First-principles data

r2SCAN+rVV10 predicts that a free-standing (110) film of 10 cation layers cut from zinc blende (F-43m) ZnO (indexed on a 4.5 × 4.5 × 4.5 Å cell, 2×2 cell, with 6 H2O taken up on each face per 58 Å² cell) (remark: not checked against measurements) has a tensile surface stress along the 6.43 Å in-plane lattice vector (compression negative) of 1.19 N/m, a surface stress ⊥ 6.43 Å cell edge (+ tensile, − compressive) of 0.03 N/m and a surface shear stress magnitude along the 6.43 Å cell vector of 0.48 N/m.